According to PBE, the (100) surface of LaBiAl2O6 (I-42m) (5.4 Å film) has a surface energy per unit area of 0.9 J/m².
At the PBE level, a (1 0 0)-oriented surface of LaSH (P4/nmm) (slab thickness = 16.3 Å) shows a surface energy per unit area of 0.9 J/m².
At the PBEsol level, the (100) surface of Ga2AlP2Sb (I-4m2) (4.1 Å film) (remark: doubtful: it includes the strain energy of another functional's geometry) shows a surface energy per unit area of 0.6 J/m².
Experiment gives SiO2 (amorphous, fused silica) a mean surface energy of 0.3 J/m² (approximate, solid-vapour). At the PET-MAD-S 1.6 (machine-learned potential) level, the (001) surface of α-cristobalite SiO2 (P41212) (5.1 Å film) shows a surface energy per unit area of 2.2 J/m².
At the optB88-vdW level, the (110) surface of ZnSnSb2 (I-42d) (4.4 Å film) (remark: doubtful: it includes the strain energy of another functional's geometry) shows a surface energy per unit area of 0.5 J/m².
At the PBE level, a (1 0 0)-oriented surface of rutile tungsten dioxide (slab thickness = 5.0 Å) shows a surface energy per unit area of 1.7 J/m².
According to PBE, the (11-20) surface of Ga2NAs (R3m) (5.5 Å film) has a surface energy per unit area of 0.4 J/m².
According to PBE, a (1 0 0)-oriented surface of SnNiAg2 (P4/nmm) (slab thickness = 6.3 Å) (remark: doubtful: it includes the strain energy of another functional's geometry) has a surface energy per unit area of 0.8 J/m².
According to PET-MAD-S 1.6 (machine-learned potential), a (11-20)-oriented surface of SrHfSbBi (R3m) (slab thickness = 8.5 Å) has a surface energy per unit area of 0.8 J/m².
At the PBEsol level, a (1 1 0)-oriented surface of ordered Nb0.5Ta0.5C (P4/mmm) (slab thickness = 11.1 Å) shows a surface energy per unit area of 1.8 J/m².
According to PBEsol, a (1 0 0)-oriented surface of aluminum antimonide (I-4m2) (slab thickness = 10.9 Å) has a surface energy per unit area of 0.5 J/m².
At the PET-OMat-S (machine-learned potential) level, a (1 0 1)-oriented surface of Ba-122 (Ba122) (slab thickness = 7.6 Å) shows a surface energy per unit area of 0.7 J/m².
At the LDA level, the (11-20) surface of ZnGeN2 (R3m) (9.5 Å film) (remark: doubtful: it includes the strain energy of another functional's geometry) shows a surface energy per unit area of 1.5 J/m².
At the r²SCAN+rVV10 level, a (11-20)-oriented surface of ordered Ga0.5Al0.5N (R3m) (slab thickness = 9.4 Å) (remark: doubtful: it includes the strain energy of another functional's geometry) shows a surface energy per unit area of 2.5 J/m².
According to PBE, a (0 0 1)-oriented surface of MnP-type palladium monosilicide (Pnma) (slab thickness = 6.1 Å) (remark: doubtful: it includes the strain energy of another functional's geometry) has a surface energy per unit area of 1.5 J/m².
According to PBEsol, a (0 1 0)-oriented surface of ordered W0.5Mo0.5 (Cmme) (slab thickness = 4.4 Å) has a surface energy per unit area of 3.2 J/m².